Simulation summary

When Mg$_{2}$ZnNiO$_{4}$ in Cmmm is calculated with SCAN (remark: not the ground state; doubtful: it includes the strain energy of another functional's geometry), the heat of formation is -2.27 eV atom⁻¹.
We ran rVV10 on a two-dimensional (2D) nanosheet of NiTa$_{2}$F$_{12}$ in P$\bar{1}$ (1 layer) and found that its heat of formation is -3.03 eV atom⁻¹.